| crystal | case | theory | remark | result |
|---|---|---|---|---|
| a-InGaZnO4 obtained at a quenching rate of 3 K ps⁻¹ | O atom (bonded to 2 In and 2 Zn; 2.77 Å from the defect) at interstitial H (charge -1; as H on metal; nearest metals Ga at 1.8 Å, In at 1.9 Å, Ga at 2.6 Å, In at 2.8 Å and Zn at 3.5 Å) | r2SCAN meta-GGA | such values missed their lab check; a learned potential made the glass; usually not the lowest form at this charge; includes a lasting rearrangement of the glass; the sign means little, as η is near 1 | NQCC C_Q for ¹⁷O 3.24 MHz; electric-field-gradient (EFG) asymmetry η 0.95 |
| amorphous In-Ga oxide (In:Ga = 2:1) | O atom (bonded to 1 In and 2 Ga; 2.96 Å from the defect) at interstitial H (charge -1; as a hydroxyl; nearest metals Ga at 2.4 Å, In at 2.7 Å, In at 2.8 Å, Ga at 2.8 Å and In at 3.0 Å) | r2SCAN meta-GGA | such values missed their lab check; a learned potential made the glass; it may ionize in a larger cell; metals trap two of the electrons, and in HSE06 such forms are almost never as stable as charge +1 | NQCC C_Q for ¹⁷O 5.24 MHz; electric-field-gradient (EFG) asymmetry η 0.33 |
| indium zinc oxide (amorphous, 5 In per 1 Zn) | O atom (neighbours Zn at 1.97 Å (which has 4 O), In at 2.12 Å (6 O), In at 2.21 Å (6 O), In at 2.29 Å (3 O); 3.16 Å from the defect) at an O vacancy (charge 0; the missing O was bonded to 3 In; nearest metals In at 1.6 Å, In at 1.9 Å, In at 2.1 Å, In at 3.6 Å and In at 3.6 Å) | LAK on r2SCAN geometries | such values missed their lab check; a learned potential made the glass; the sign means little, as η is near 1 | NQCC C_Q for ¹⁷O 1.91 MHz; electric-field-gradient (EFG) asymmetry η 0.96 |
| In-Ga-Zn oxide (amorphous, 4:1:1 metal atomic ratio) | O atom (bonded to 2 In and 2 Ga; 3.20 Å from the defect) at an O vacancy holding two H (charge +2; as one H on metal and a hydroxyl; the missing O was bonded to 4 In; nearest metals In at 2.1 Å, In at 2.3 Å, In at 2.5 Å, In at 2.6 Å and Ga at 3.3 Å) | LAK on r2SCAN geometries | such values missed their lab check; a learned potential made the glass | NQCC C_Q for ¹⁷O 4.28 MHz |
| indium gallium oxide (amorphous, 1 In per 2 Ga) | O atom (bonded to 1 In and 2 Ga; 2.81 Å from the defect) at an O vacancy (charge +2; the missing O was bonded to 2 In and 1 Ga; nearest metals In at 2.2 Å, In at 2.3 Å, Ga at 2.8 Å, Ga at 3.3 Å and Ga at 3.5 Å) | r2SCAN meta-GGA | such values missed their lab check; a learned potential made the glass; includes a lasting rearrangement of the glass | NQCC C_Q for ¹⁷O 5.91 MHz; electric-field-gradient (EFG) asymmetry η 0.14 |
| In-Ga-Zn oxide (amorphous, 1:4:1 metal atomic ratio) | O atom (bonded to 1 In and 2 Ga; 2.50 Å from the defect) at interstitial H (charge -1; as H on metal; nearest metals Ga at 1.8 Å, In at 1.9 Å, Ga at 2.8 Å, Ga at 3.0 Å and Zn at 3.2 Å) | HSE06 on r2SCAN geometries | such values missed their lab check; a learned potential made the glass; usually not the lowest form at this charge | NQCC C_Q for ¹⁷O 5.59 MHz |
| gallium zinc oxide (amorphous, 1 Ga per 1 Zn) | O atom (bonded to 1 Ga and 3 Zn; to 1 Ga and 2 Zn without the defect; 2.91 Å from the defect) at interstitial H (charge -1; as H on metal; nearest metals Zn at 1.6 Å, Zn at 1.8 Å, Ga at 3.1 Å, Ga at 3.2 Å and Zn at 3.3 Å) | r2SCAN meta-GGA | such values missed their lab check; a learned potential made the glass; usually not the lowest form at this charge | NQCC C_Q for ¹⁷O -1.70 MHz; electric-field-gradient (EFG) asymmetry η 0.40 |
| gallium zinc oxide (amorphous, 5 Ga per 1 Zn) | O atom (bonded to 3 Ga; 3.35 Å from the defect) at interstitial H (charge +1; as a hydroxyl; nearest metals Ga at 2.4 Å, Zn at 2.5 Å, Ga at 3.0 Å, Ga at 3.1 Å and Ga at 3.2 Å) | HSE06 on r2SCAN geometries | such values missed their lab check; a learned potential made the glass | NQCC C_Q for ¹⁷O 4.44 MHz |
| In-Ga-Zn oxide (amorphous, 3:1:1 metal atomic ratio) | O atom (bonded to 3 In and 1 Ga at 2.01 to 2.19 Å), defect-free, melt-quenched sample 5 | LAK on r2SCAN geometries | such values missed their lab check; a learned potential made the glass | NQCC C_Q for ¹⁷O -1.05 MHz |
| In-Ga-Zn oxide (amorphous, 10:1:1 metal atomic ratio) | O atom (bonded to 2 In and 1 Ga; 3.68 Å from the defect) at an O vacancy holding one H (charge -1; as H on metal; the missing O was bonded to 3 In and 1 Ga; nearest metals In at 1.8 Å, Ga at 1.9 Å, In at 2.4 Å, In at 2.8 Å and In at 3.4 Å) | r2SCAN meta-GGA | such values missed their lab check; a learned potential made the glass; it may ionize in a larger cell; metals trap two of the electrons, and in HSE06 such forms are almost never as stable as charge +1 | NQCC C_Q for ¹⁷O 5.44 MHz; electric-field-gradient (EFG) asymmetry η 0.36 |
| In-Ga-Zn oxide (amorphous, 5:1:6 metal atomic ratio) | O atom (bonded to 2 In and 2 Ga at 1.87 to 2.40 Å), defect-free, melt-quenched sample 6 | r2SCAN with semicore states | such values missed their lab check; a learned potential made the glass | NQCC C_Q for ¹⁷O 3.03 MHz |
| In-Ga-Zn oxide (amorphous, 1:1:2 metal atomic ratio) | O atom (of a hydroxyl; neighbours Zn at 1.98 Å (which has 4 O), In at 2.24 Å (6 O), In at 2.39 Å (6 O); H at 0.968 Å; 0.97 Å from the defect) at interstitial H (charge -1; as a hydroxyl; nearest metals Zn at 2.4 Å, In at 2.6 Å, In at 2.7 Å, Ga at 2.9 Å and Zn at 2.9 Å) | HSE06 on r2SCAN geometries | such values missed their lab check; a learned potential made the glass; it may ionize in a larger cell; metals trap two of the electrons, and in HSE06 such forms are almost never as stable as charge +1; includes a lasting rearrangement of the glass | NQCC C_Q for ¹⁷O -6.52 MHz; electric-field-gradient (EFG) asymmetry η 0.04 |
| indium gallium oxide (amorphous, 3 In per 1 Ga) | O atom (bonded to 2 In and 1 Ga; 2.65 Å from the defect) at an O vacancy holding one H (charge +1; as H on metal; the missing O was bonded to 3 In and 1 Ga; nearest metals Ga at 2.0 Å, In at 2.1 Å, In at 2.2 Å, In at 2.4 Å and In at 3.6 Å) | r2SCAN meta-GGA | such values missed their lab check; a learned potential made the glass | NQCC C_Q for ¹⁷O 5.22 MHz; electric-field-gradient (EFG) asymmetry η 0.83 |
| In-Ga-Zn oxide (amorphous, 3:2:1 metal atomic ratio) | O atom (bonded to 3 In and 1 Ga at 1.87 to 2.31 Å), defect-free, melt-quenched sample 5 | LAK on r2SCAN geometries | such values missed their lab check; a learned potential made the glass; the sign means little, as η is near 1 | NQCC C_Q for ¹⁷O -1.89 MHz |
| indium zinc oxide (amorphous, 2 In per 1 Zn) | O atom (bonded to 5 In; to 4 In without the defect; 2.58 Å from the defect) at interstitial H (charge -1; as H on metal; nearest metals In at 2.0 Å, In at 2.1 Å, In at 2.8 Å, In at 3.0 Å and Zn at 3.0 Å) | LAK on r2SCAN geometries | such values missed their lab check; a learned potential made the glass; usually not the lowest form at this charge; includes a lasting rearrangement of the glass | NQCC C_Q for ¹⁷O 1.08 MHz |
| amorphous In-Ga-Zn oxide (In:Ga:Zn = 2:3:1) | O atom (bonded to 2 In and 1 Ga; 3.70 Å from the defect) at an O vacancy holding one H (charge +1; as H on metal; the missing O was bonded to 2 In and 2 Ga; nearest metals Ga at 1.9 Å, Ga at 2.4 Å, In at 2.4 Å, In at 2.8 Å and In at 3.4 Å) | r2SCAN meta-GGA | such values missed their lab check; a learned potential made the glass | NQCC C_Q for ¹⁷O 6.56 MHz; electric-field-gradient (EFG) asymmetry η 0.55 |
| indium zinc oxide (amorphous, 1 In per 1 Zn) | O atom (bonded to 2 In and 2 Zn; 3.02 Å from the defect) at an O vacancy with one H 4.6 Å away (charge -1; as H on metal; the missing O was bonded to 3 In and 1 Zn; the metals nearest to the vacant site are In at 1.7 Å, In at 2.3 Å, In at 2.5 Å, In at 2.5 Å and Zn at 3.5 Å) | r2SCAN meta-GGA | such values missed their lab check; a learned potential made the glass; it may ionize in a larger cell; metals trap two of the electrons, and in HSE06 such forms are almost never as stable as charge +1 | NQCC C_Q for ¹⁷O 6.49 MHz; electric-field-gradient (EFG) asymmetry η 0.34 |
| amorphous Ga-Zn oxide (Ga:Zn = 2:1) | O atom (neighbours Ga at 1.86 Å (which has 4 O), Zn at 1.95 Å (3 O), Zn at 2.10 Å (4 O), Zn at 2.13 Å (4 O); 2.48 Å from the defect) at an O vacancy holding one H (charge +1; as H on metal; the missing O was bonded to 2 Ga and 1 Zn; nearest metals Zn at 1.9 Å, Ga at 2.0 Å, Ga at 2.5 Å, Ga at 3.1 Å and Ga at 3.2 Å) | HSE06 on r2SCAN geometries | such values missed their lab check; a learned potential made the glass | NQCC C_Q for ¹⁷O -3.16 MHz; electric-field-gradient (EFG) asymmetry η 0.58 |
| In-Ga-Zn oxide (amorphous, 2:1:3 metal atomic ratio) | O atom (of a hydroxyl; neighbours Ga at 1.95 Å (which has 5 O), In at 2.15 Å (6 O); H at 1.011 Å; 1.01 Å from the defect) at interstitial H (charge -1; as a hydroxyl; nearest metals Ga at 2.3 Å, In at 2.7 Å, Zn at 2.7 Å, In at 2.9 Å and In at 3.0 Å) | LAK on r2SCAN geometries | such values missed their lab check; a learned potential made the glass; the structure isn't a minimum in HSE06; it may ionize in a larger cell; metals trap two of the electrons, and in HSE06 such forms are almost never as stable as charge +1 | NQCC C_Q for ¹⁷O 4.47 MHz; electric-field-gradient (EFG) asymmetry η 0.87 |
| Ga2O3 in the amorphous phase | O atom (bonded to 3 Ga; to 4 Ga without the defect; 3.03 Å from the defect) at interstitial H (charge +1; as a hydroxyl; nearest metals Ga at 2.3 Å, Ga at 2.3 Å, Ga at 2.5 Å, Ga at 2.5 Å and Ga at 3.1 Å) | r2SCAN meta-GGA | such values missed their lab check; a learned potential made the glass | NQCC C_Q for ¹⁷O -4.28 MHz; electric-field-gradient (EFG) asymmetry η 0.80 |
| gallium zinc oxide (amorphous, 1 Ga per 5 Zn) | O atom (bonded to 4 Zn; 3.07 Å from the defect) at an O vacancy holding one H (charge +1; as H on metal; the missing O was bonded to 1 Ga and 2 Zn; nearest metals Ga at 1.7 Å, Zn at 1.9 Å, Zn at 2.1 Å, Ga at 3.2 Å and Zn at 3.2 Å) | r2SCAN meta-GGA | such values missed their lab check; a learned potential made the glass | NQCC C_Q for ¹⁷O -2.00 MHz; electric-field-gradient (EFG) asymmetry η 0.54 |
| indium gallium oxide (amorphous, 1 In per 5 Ga) | O atom (bonded to 1 In and 3 Ga at 1.93 to 2.26 Å), defect-free, melt-quenched sample 4 | r2SCAN with semicore states | such values missed their lab check; a learned potential made the glass | NQCC C_Q for ¹⁷O -1.48 MHz |
| indium gallium oxide (amorphous, 1 In per 1 Ga) | O atom (bonded to 2 In and 2 Ga; 2.72 Å from the defect) at an O vacancy (charge +2; the missing O was bonded to 3 In; nearest metals In at 2.7 Å, In at 2.7 Å, Ga at 2.8 Å, In at 2.9 Å and In at 3.2 Å) | LAK on r2SCAN geometries | such values missed their lab check; a learned potential made the glass | NQCC C_Q for ¹⁷O 3.19 MHz |
| indium zinc oxide (amorphous, 1 In per 3 Zn) | O atom (bonded to 2 In and 2 Zn; 3.35 Å from the defect) at an O vacancy holding one H (charge -1; as H on metal; the missing O was bonded to 2 In and 2 Zn; nearest metals Zn at 2.1 Å, In at 2.2 Å, In at 2.3 Å, Zn at 2.8 Å and Zn at 3.0 Å) | LAK on r2SCAN geometries | such values missed their lab check; a learned potential made the glass; it may ionize in a larger cell; metals trap two of the electrons, and in HSE06 such forms are almost never as stable as charge +1 | NQCC C_Q for ¹⁷O 3.39 MHz |
| In2O3 in the amorphous phase | O atom (bonded to 3 In at 1.99 to 2.13 Å), defect-free, melt-quenched sample 5 | LAK on r2SCAN geometries | such values missed their lab check; a learned potential made the glass | NQCC C_Q for ¹⁷O 3.39 MHz |
| indium zinc oxide (amorphous, 1 In per 5 Zn) | O atom (bonded to 2 In and 2 Zn; 3.12 Å from the defect) at an O vacancy (charge +2; the missing O was bonded to 2 In and 2 Zn; nearest metals In at 2.2 Å, Zn at 2.2 Å, In at 2.4 Å, Zn at 2.5 Å and Zn at 3.2 Å) | HSE06 on r2SCAN geometries | such values missed their lab check; a learned potential made the glass; the structure isn't a minimum in HSE06 | NQCC C_Q for ¹⁷O 2.38 MHz |